- low-cristobalite SiO2(101) carrying 4.9 single (Q³) SiOH groups per 100 Å², reaction O-W(NtBu)2(NMe2)* + NH2 → O-W(NtBu)2(NMeCH2)* + NH3 (hydrogen abstraction by a radical; following O-H* + W(NtBu)2(NMe2)2 → O-W(NtBu)2(NMe2)* + HNMe2; the grafted W is bonded to one O of the surface), 1.63 nm² surface cell: RPBE//r²SCAN+rVV10 (remark: not checked against measurements) net energy change from isolated reactants to isolated products -0.92 eV, pre-desorption reaction energy E_rxn (vs. separated reactants) -0.79 eV, ΔE for desorption of the volatile product -0.13 eV
- interstitial O near SiO2 on polar GaN faces, 0.2 Å into the GaN from interface 1, the Ga face, (0001), of GaN against SiO2, bonded to 2 Ga + 1 N at charge +2, bonded to 3 Ga at charge -2: HSE (remark: one site in one model) net spin moment of the cell at charge 0 0.00 μB, shortest bond length of the O atom, to N, charge state 0 1.491 Å, IAO charge of the O atom, charge state 0 -0.49 e
- pristine palladium (100) surface, recoil ejection of Pd from the surface, outermost Pd atom (8 Pd–Pd bonds to the surface) given a recoil energy of 5.426 eV along the outward normal, 1.21 nm² cell, 0 K, single trajectory: r²SCAN molecular dynamics mag. moment on the Pd (atomic spheres, 16.84 fs) 0.14 μB, mag. moment on the Pd (atomic spheres, 35.42 fs) 0.16 μB, mag. moment on the Pd (atomic spheres, 52.36 fs) 0.22 μB, mag. moment on the Pd (atomic spheres, 75.34 fs) 0.23 μB, mag. moment on the Pd (atomic spheres, 102.78 fs) 0.21 μB, mag. moment on the Pd (atomic spheres, 130.54 fs) 0.19 μB
- reaction Ti(CH3)2Cp2* → Ti(CH3)2(Cp)* + (Cp)* on Si-terminated TiSi(210) (axes b < c < a): rev-vdW-DF2 (remark: this method missed its lab check; DFT didn't follow the whole path; the saddle is mainly another motion than the bond's breaking) ETS − EIS, with the adsorbed reactant as initial state 1.27 eV, ETS − E(gas-phase reactant) 0.19 eV
- bare Ag(111) following oxygen adsorption, 13.9 × 10¹⁴ cm⁻² O added, surface unit cell of 0.86 nm²: r²SCAN+rVV10 (remark: a rebuilt layer, which a real surface needn't reach) no. of broken back bonds (whole cell) 44
- amorphous In-Ga-Zn oxide (In:Ga:Zn = 1:4:1), O atom (bonded to 3 Ga at 1.86 to 1.96 Å), defect-free, quenched sample 7: r²SCAN (remark: such values missed their lab check; a learned potential made the glass) ¹⁷O NMR quadrupolar coupling parameter C_Q 6.58 MHz, ηQ 0.24
- ordered Hf0.5Zr0.5O2 (Pc), H interstitial next to Hf-site Ta, ordered phase of the alloy, minimum-energy defect configuration at each q: DD-r²SCAN (remark: not checked against measurements) P_min (q = 0), lowest principal value of the elastic dipole tensor Pij (P > 0 for expansion) -4.2 eV, second-largest principal component of the elastic dipole tensor for charge state 0 (positive if the defect expands the lattice) -1.1 eV, maximum eigenvalue of the elastic dipole tensor Pij for q = 0 (positive = expansive) 0.5 eV
- the reaction CH2C(C)O* → CH2CC* + O* on Al/Cu-terminated η2-CuAl(001) (axes b < c < a): r²SCAN+rVV10//rev-vdW-DF2 (remark: not checked against measurements) energy change of the surface reaction, each species adsorbed on its own 0.14 eV
- corundum (Al2O3), H interstitial next to Al-site Ga, μ_tot(q = 0) = 1 μB, μ_tot(q = -1) = 0 μB: HISS (remark: one charge is never the lowest (negative U)) mass-weighted lattice relaxation ΔQ between the 0 and -1 charge states 3.09 amu^½ Å, largest single-atom relaxation between charge states 0 and -1 0.29 Å
- regular Si-O bonding site near the all-amorphous interface of Al2O3 on SiO2, 0.4 Å into the amorphous Al2O3 from interface 1, total charge 0, reaction: Si-O + H2 → Si-H + H-O: HISS + transition-state theory with a kT/h prefactor (remark: one path at one site in one model; more than one step, with one saddle converged; not checked against measurements) log10(k_forward [s⁻¹]), ZPE included, at 125 °C -28.0, log10(k_forward [s⁻¹]), ZPE included, at 400 °C -11.0, log10(k_reverse [s⁻¹]) at 125 °C, incl. ZPE -15.8, log10(k_reverse [s⁻¹]) at 400 °C, incl. ZPE -3.8
- HBr adsorbed on fluorinated bixbyite In2O3(111), with 10.1 F per nm², coverage 0.56 per nm², intact: RPBE-D3//r²SCAN+rVV10 (remark: not checked against measurements; one of several forms of this termination; at best metastable, as a reacted form is lower in r2SCAN+rVV10) electronic adsorption energy ΔE_ads, exothermic negative -0.37 eV
- copper grain-boundary diffusion along the CSL Σ5 (310)[001] symmetric tilt boundary in face-centred cubic rhodium: r²SCAN (remark: this method missed its lab check) energy of the segregated solute minus that at its most stable site in bulk Rh -0.16 eV
- β-Si3N4(0001) with 6.0 NH2 and 6.0 NH per nm², reaction N-H* + SiMe2Cl2 → N-SiMe2Cl* + HCl (first ligand exchange), 1.50 nm² cell: HSE06-D3(BJ)//r²SCAN+rVV10 (remark: r2SCAN+rVV10 missed its lab check on barriers; other bonds change too) backward activation energy from the adsorbed product complex 1.35 eV, effective barrier with desorption included (largest climb from any state to a later one along the reaction path) 1.12 eV
- W on Ga's site near the interface of amorphous Al2O3 on β-Ga2O3(-201), 7.0 Å into the β-Ga2O3 from interface 1: HSE (remark: one site in one model) ε(+3/+2) above the β-Ga2O3 valence band maximum 1.89 eV, ε(+2/+1) above the β-Ga2O3 valence band maximum 2.98 eV, ε(+1/0) above the β-Ga2O3 valence band maximum 4.04 eV
- gaseous ZnH(OtBu), name: (tert-butoxo)hydridozinc: binary-encounter-Bethe (BEB) theory on Hartree-Fock orbitals with an ωB97M-V threshold (remark: this method missed its lab check) maximum total EI cross section 15.1 Å²
- Al(N(CH3)2)I* → AlI* + N(CH3)2* on the Al-terminated D0_23-ZrAl3(110) surface: RPBE//rev-vdW-DF2 (remark: this method puts whole depositions too far uphill) energy change of the surface reaction, each species adsorbed on its own 0.06 eV